First-principles data

formula	symmetry	method	mixing energy relative to ReSTe and ReSSe in the F-43m structure [meV/atom]
Re4S4TeSe3	R3m	HSE06	9.217
Re2S2TeSe	Imm2	HSE06	13.25